Calculated properties

DFT-PBEsol run on Ta10PdPt (space group C2/m) finished: ΔEf = -0.17 eV/atom
DFT (LDA) run on cubic Na2PdH6 (space group Fm-3m) finished: ΔEf = -0.34 eV/atom
PBEsol+D3(BJ) run on Zn4SSeTe2 (space group P3m1) finished: ΔEf = -0.39 eV/atom
TPSS run on Al2Ga2PAs3 (space group Pmm2) (remark: doubtful: it includes the strain energy of another functional's geometry) finished: ΔEf = -0.44 eV/atom
DFT (r2SCAN) run on trigonal Au2AgSn2 (space group P-3m1) finished: ΔEf = -0.07 eV/atom
hybrid DFT (HSE06) run on tetragonal RhAl2In (space group I-4m2) finished: ΔEf = -0.35 eV/atom
r²SCAN+rVV10 run on monoclinic Y2O2IBr (space group C2/m) finished: ΔEf = -3.24 eV/atom
hybrid DFT (HSE06) run on cubic CuGaAl (space group F-43m) (remark: doubtful: it includes the strain energy of another functional's geometry) finished: ΔEf = -0.13 eV/atom
DFT-PBEsol run on trigonal In2Al2AsSb3 (space group P3m1) finished: ΔEf = -0.12 eV/atom
PBEsol+D3 run on cubic Ba2AgAs (space group Fm-3m) finished: ΔEf = -0.79 eV/atom
LAK run on cubic Li3PSe4 (space group P-43m) finished: ΔEf = -0.86 eV/atom
hybrid DFT (HSE06) run on orthorhombic NiMgGa (space group Amm2) finished: ΔEf = -0.28 eV/atom
PET-OMAD-S (machine-learned potential) run on monoclinic InGa3Al2P6 (space group Cm) finished: ΔEf = -0.41 eV/atom
DFT-PBEsol run on hexagonal CuCo5 (space group P-62m) finished: ΔEf = 0.06 eV/atom
hybrid DFT (HSE06) run on tetragonal Zn2Y6Ga3Si (space group I4mm) finished: ΔEf = -0.57 eV/atom
DFT (LDA) run on trigonal MgHg2STe2 (space group P3m1) finished: ΔEf = -0.50 eV/atom
RPA@PBEsol run on Ti2CoGa (space group F-43m) (remark: doubtful: it includes the strain energy of another functional's geometry) finished: ΔEf = -0.25 eV/atom
hybrid DFT (HSE06) run on Zr3NiO (space group Cmcm) finished: ΔEf = -1.35 eV/atom
DFT (r2SCAN) run on tetragonal Co3Ga2Al (space group P4/mmm) finished: ΔEf = -0.30 eV/atom
DFT-PBEsol run on cubic Al3Au4Sn (space group Im-3m) finished: ΔEf = -0.13 eV/atom
MACE-MPA-0 (machine-learned potential) run on tetragonal Hf5Ru3 (space group P4/mmm) finished: ΔEf = -0.57 eV/atom
PET-OMAD-S (machine-learned potential) run on tetragonal TaZnSi2 (space group P4/mmm) finished: ΔEf = -0.03 eV/atom
DFT (LDA) run on tetragonal MnFe2CuN (space group P4/mmm) (remark: doubtful: it includes the strain energy of another functional's geometry) finished: ΔEf = -0.09 eV/atom
DFT (r2SCAN) run on monoclinic Au2HgSnSeTe3 (space group Cm) finished: ΔEf = -0.13 eV/atom